Computed values

nickel nitride (11-21) on an InSbS3 (001) substrate; r2SCAN+rVV10 (remark: this method failed a lab check: work of separation); work per unit area to separate the interface into two free surfaces 1.44 J/m2
I4/mcm W5Si3(100) on Fm-3m CaSe(100); r2SCAN+rVV10 (remark: this method failed a lab check: work of separation); work per unit area to separate the interface into two free surfaces 1.29 J/m2
molybdenum disilicide (110) on a tin sesquisulfide (001) substrate; r2SCAN+rVV10 (remark: this method failed a lab check: work of separation); work per unit area to separate the interface into two free surfaces 0.768 J/m2
yttrium tetraboride (001) on a trinickel silicide (100) substrate; r2SCAN+rVV10; work per unit area to separate the interface into two free surfaces 4.78 J/m2; shortest interatomic distance across the interface 1.93 Å; contact potential -0.562 eV
Pt3Te4 (0001) on a titanium carbide (100) substrate; r2SCAN+rVV10; work per unit area to separate the interface into two free surfaces 0.680 J/m2; shortest interatomic distance across the interface 2.30 Å; contact potential 0.161 eV
chromium nitride (100) on a gallium arsenide (110) substrate; r2SCAN+rVV10; work per unit area to separate the interface into two free surfaces 0.730 J/m2; shortest interatomic distance across the interface 2.57 Å; interface dipole -0.649 eV
Pnma Sb2Se3(100) on I4/mmm Sr2TiO4(001); r2SCAN+rVV10; work per unit area to separate the interface into two free surfaces 0.331 J/m2; shortest interatomic distance across the interface 3.06 Å; interface dipole 0.527 eV
I41/amd Sn(110) on I4/mmm ZrAl3(001); r2SCAN+rVV10; work per unit area to separate the interface into two free surfaces 1.92 J/m2; shortest interatomic distance across the interface 2.95 Å; contact potential 0.292 eV
niobium monoboride (010) on a PmPo (100) substrate; r2SCAN+rVV10; work per unit area to separate the interface into two free surfaces 2.48 J/m2; shortest interatomic distance across the interface 3.01 Å; contact potential 0.797 eV
nickel arsenide (10-10) on an yttrium oxide (110) substrate; r2SCAN+rVV10 (remark: this method failed a lab check: work of separation); work per unit area to separate the interface into two free surfaces 0.806 J/m2
R-3m AgScO2(01-12) on Pmc21 ScAlN2(010) [wurtzite (10-10)], fit 2; r2SCAN+rVV10; work per unit area to separate the interface into two free surfaces 1.58 J/m2; shortest interatomic distance across the interface 2.15 Å; interface dipole 0.498 eV
Pmmn RuB2(100) on Pnnm InS(010), fit 2; r2SCAN+rVV10 (remark: this method failed a lab check: work of separation); work per unit area to separate the interface into two free surfaces 2.29 J/m2